First-principles data

Within HSE06, cobalt replacing lanthanum in hexagonal lanthanum(III) oxide (charge 0, spin 2, about Cs symmetry, nucleus: La with 7 O at 2.36 to 2.73 Å, 3.96 Å from the atom with the most spin, mean of 2 alike) (remark: hardly checked against measurements for such a metal; the isotropic part lacks core polarization) is found to have an isotropic ¹³⁹La hyperfine coupling a of 4.76 MHz and an axial ¹³⁹La hyperfine coupling b (A∥ = a + 2b) of 0.93 MHz.